amorphous Ge32Sb29Te29Se10 by r2SCAN+rVV10 (remark: a learned potential made the glass) -> harmonic specific heat at 100 K 0.187 J/g·K, harmonic specific heat at 150 K 0.213 J/g·K, harmonic specific heat at 200 K 0.224 J/g·K, harmonic specific heat at 250 K 0.230 J/g·K, harmonic specific heat at 300 K 0.233 J/g·K, harmonic specific heat at 400 K 0.237 J/g·K
zirconium lanthanum oxide glass (La/(Zr+La) = 0.2) by r2SCAN+rVV10 (remark: a learned potential made the glass) -> harmonic specific heat at 500 K 0.498 J/g·K, harmonic specific heat at 600 K 0.513 J/g·K
aluminum phosphorus oxide glass (P/(Al+P) = 0.25) by r2SCAN+rVV10 (remark: a learned potential made the glass) -> harmonic specific heat at 100 K 0.241 J/g·K, harmonic specific heat at 150 K 0.403 J/g·K, harmonic specific heat at 200 K 0.546 J/g·K, harmonic specific heat at 250 K 0.664 J/g·K, harmonic specific heat at 300 K 0.760 J/g·K, harmonic specific heat at 400 K 0.899 J/g·K
silicon aluminum titanium boron oxide glass (Al/(Si+Al+Ti+B) = 0.31, Ti/(Si+Al+Ti+B) = 0.19, B/(Si+Al+Ti+B) = 0.1) by r2SCAN+rVV10 (remark: a learned potential made the glass) -> harmonic specific heat at 100 K 0.259 J/g·K, harmonic specific heat at 150 K 0.414 J/g·K, harmonic specific heat at 200 K 0.545 J/g·K, harmonic specific heat at 250 K 0.653 J/g·K, harmonic specific heat at 300 K 0.741 J/g·K, harmonic specific heat at 400 K 0.872 J/g·K
amorphous Si66Zr19La15 oxynitride with 31% N by r2SCAN+rVV10 (remark: a learned potential made the glass) -> harmonic specific heat at 500 K 0.663 J/g·K, harmonic specific heat at 600 K 0.700 J/g·K
Ge–Te–S glass (19 at.% Ge, 74 at.% Te and 7 at.% S) by r2SCAN+rVV10 (remark: a learned potential made the glass) -> harmonic specific heat at 100 K 0.177 J/g·K, harmonic specific heat at 150 K 0.199 J/g·K, harmonic specific heat at 200 K 0.209 J/g·K, harmonic specific heat at 250 K 0.215 J/g·K, harmonic specific heat at 300 K 0.218 J/g·K, harmonic specific heat at 400 K 0.221 J/g·K
Co–Hf–Ta glass (79 at.% Co, 16 at.% Hf and 5 at.% Ta) by r2SCAN (remark: a learned potential made the glass) -> harmonic specific heat at 500 K 0.289 J/g·K, harmonic specific heat at 600 K 0.291 J/g·K
amorphous Ta32Zr31Hf25Si12 oxide by r2SCAN+rVV10 (remark: a learned potential made the glass) -> harmonic specific heat at 100 K 0.142 J/g·K, harmonic specific heat at 150 K 0.212 J/g·K, harmonic specific heat at 200 K 0.268 J/g·K, harmonic specific heat at 250 K 0.310 J/g·K, harmonic specific heat at 300 K 0.341 J/g·K, harmonic specific heat at 400 K 0.384 J/g·K